DFT results

am-InGaZnO4, O atom (bonded to 1 Ga and 2 Zn; to 1 Ga and 3 Zn without the defect; 2.68 Å from the defect) at an O vacancy (charge +2; the missing O was bonded to 1 Ga and 2 Zn; nearest metals Zn at 2.6 Å, Zn at 2.8 Å, Zn at 2.9 Å, Ga at 2.9 Å and Ga at 3.5 Å) by r2SCAN (remark: not checked against measurements; a learned potential made the glass; without the cell's charged background, about 0.2 eV higher per unit of positive charge; with the core hole its sign may differ) → initial-state O 1s binding-energy shift (relative to its element's mean in the defect-free film) 0.31 eV, initial-state O 1s binding-energy shift (relative to the same atom without the defect) -0.40 eV
a-In–Ga–Zn–O with cation ratio In:Ga:Zn = 1:3:2, O atom (neighbours Ga at 1.88 Å (which has 4 O), Ga at 2.02 Å (5 O), In at 2.17 Å (6 O)), sample 3, generated by quenching, no defect introduced by r2SCAN (remark: not checked against measurements; a learned potential made the glass) → initial-state O 1s binding-energy shift (relative to its element's mean in the defect-free film) -0.17 eV
am-In2O3, O atom (bonded to 3 In; 2.57 Å from the defect) at an O vacancy holding two H (charge 0; as two H on metals; the missing O was bonded to 4 In; nearest metals In at 2.0 Å, In at 2.2 Å, In at 2.3 Å, In at 2.6 Å and In at 3.7 Å) by r2SCAN (remark: not checked against measurements; a learned potential made the glass; with the core hole its sign may differ) → initial-state O 1s binding-energy shift (relative to its element's mean in the defect-free film) -0.29 eV, initial-state O 1s binding-energy shift (relative to the same atom without the defect) -0.22 eV
a-In–Ga–Zn–O with cation ratio In:Ga:Zn = 4:2:3, O atom (bonded to 2 In and 1 Ga; 3.29 Å from the defect) at an O vacancy (charge 0; the missing O was bonded to 3 In; nearest metals In at 1.5 Å, In at 2.1 Å, In at 2.5 Å, Zn at 2.8 Å and Zn at 3.3 Å) by r2SCAN (remark: not checked against measurements; a learned potential made the glass; with the core hole its sign may differ) → initial-state O 1s binding-energy shift (relative to its element's mean in the defect-free film) 0.11 eV, initial-state O 1s binding-energy shift (relative to the same atom without the defect) -0.01 eV
a-In–Ga–Zn–O with cation ratio In:Ga:Zn = 5:1:3, O atom (bonded to 2 In and 1 Zn; to 3 In and 1 Zn without the defect; 2.83 Å from the defect) at an O vacancy (charge 0; the missing O was bonded to 3 In and 1 Zn; nearest metals In at 1.7 Å, In at 1.9 Å, Zn at 2.2 Å, In at 2.7 Å and In at 3.5 Å) by r2SCAN (remark: not checked against measurements; a learned potential made the glass; with the core hole its sign may differ) → initial-state O 1s binding-energy shift (relative to its element's mean in the defect-free film) -0.14 eV, initial-state O 1s binding-energy shift (relative to the same atom without the defect) -0.20 eV
a-In–Ga–Zn–O with cation ratio In:Ga:Zn = 1:2:1, O atom (bonded to 1 In, 2 Ga and 1 Zn; 3.78 Å from the defect) at interstitial H (charge -1; as H on metal; nearest metals Ga at 1.7 Å, In at 2.1 Å, In at 2.4 Å, Zn at 2.8 Å and In at 3.0 Å) by r2SCAN (remark: not checked against measurements; a learned potential made the glass; usually not the lowest form at this charge; includes a lasting rearrangement of the glass; without the cell's charged background, about 0.2 eV higher per unit of positive charge; with the core hole its sign may differ) → initial-state O 1s binding-energy shift (relative to its element's mean in the defect-free film) -0.23 eV, initial-state O 1s binding-energy shift (relative to the same atom without the defect) -0.13 eV
a-In–Ga–Zn–O with cation ratio In:Ga:Zn = 3:1:2, O atom (bonded to 3 In and 1 Ga; 2.99 Å from the defect) at an O vacancy (charge 0; the missing O was bonded to 3 In; nearest metals In at 1.8 Å, In at 1.8 Å, In at 2.1 Å, Ga at 3.6 Å and Zn at 3.7 Å) by r2SCAN (remark: not checked against measurements; a learned potential made the glass; with the core hole its sign may differ) → initial-state O 1s binding-energy shift (relative to its element's mean in the defect-free film) 0.59 eV, initial-state O 1s binding-energy shift (relative to the same atom without the defect) 0.02 eV
a-In–Ga–Zn–O with cation ratio In:Ga:Zn = 2:1:1, O atom (bonded to 2 In and 1 Ga; 3.46 Å from the defect) at an O vacancy (charge 0; the missing O was bonded to 2 In and 1 Ga; nearest metals Ga at 1.6 Å, In at 1.7 Å, In at 2.2 Å, Zn at 3.8 Å and In at 3.9 Å) by r2SCAN (remark: not checked against measurements; a learned potential made the glass; with the core hole its sign may differ) → initial-state O 1s binding-energy shift (relative to its element's mean in the defect-free film) 0.04 eV, initial-state O 1s binding-energy shift (relative to the same atom without the defect) -0.05 eV
a-In–Ga–Zn–O with cation ratio In:Ga:Zn = 3:1:1, O atom (bonded to 2 In and 2 Ga; to 2 In and 1 Ga without the defect; 3.69 Å from the defect) at an O vacancy holding two H (charge 0; as two H on metals; the missing O was bonded to 1 In and 3 Zn; nearest metals Zn at 1.9 Å, Zn at 2.1 Å, In at 2.1 Å, Zn at 2.8 Å and Zn at 3.3 Å) by r2SCAN (remark: not checked against measurements; a learned potential made the glass; with the core hole its sign may differ) → initial-state O 1s binding-energy shift (relative to its element's mean in the defect-free film) 0.56 eV, initial-state O 1s binding-energy shift (relative to the same atom without the defect) -0.07 eV
amorphous In-Ga-Zn oxide (In:Ga:Zn = 5:1:6), O atom (bonded to 3 In and 1 Zn; to 4 In and 1 Zn without the defect; 3.42 Å from the defect) at an O vacancy (charge +2; the missing O was bonded to 4 In; nearest metals In at 1.8 Å, In at 2.2 Å, In at 2.2 Å, In at 2.8 Å and In at 3.6 Å) by r2SCAN (remark: not checked against measurements; a learned potential made the glass; includes a lasting rearrangement of the glass; without the cell's charged background, about 0.2 eV higher per unit of positive charge; with the core hole its sign may differ) → initial-state O 1s binding-energy shift (relative to its element's mean in the defect-free film) 0.13 eV, initial-state O 1s binding-energy shift (relative to the same atom without the defect) 0.09 eV
a-In–Ga–Zn–O with cation ratio In:Ga:Zn = 10:1:1, O atom (bonded to 2 In and 1 Ga; 2.76 Å from the defect) at an O vacancy holding two H (charge +2; as one H on metal and a hydroxyl; the missing O was bonded to 3 In; nearest metals In at 1.8 Å, In at 2.3 Å, In at 2.3 Å, In at 3.2 Å and In at 3.6 Å) by r2SCAN (remark: not checked against measurements; a learned potential made the glass; without the cell's charged background, about 0.2 eV higher per unit of positive charge; with the core hole its sign may differ) → initial-state O 1s binding-energy shift (relative to its element's mean in the defect-free film) 0.92 eV, initial-state O 1s binding-energy shift (relative to the same atom without the defect) 0.07 eV
a-In–Ga–Zn–O with cation ratio In:Ga:Zn = 2:1:3, O atom (bonded to 3 In and 1 Ga; 2.75 Å from the defect) at an O vacancy holding two H (charge 0; as two H on metals; the missing O was bonded to 1 In and 2 Zn; nearest metals Zn at 2.2 Å, In at 2.2 Å, Zn at 2.4 Å, In at 2.9 Å and Zn at 3.2 Å) by r2SCAN (remark: not checked against measurements; a learned potential made the glass; with the core hole its sign may differ) → initial-state O 1s binding-energy shift (relative to its element's mean in the defect-free film) 0.20 eV, initial-state O 1s binding-energy shift (relative to the same atom without the defect) -0.10 eV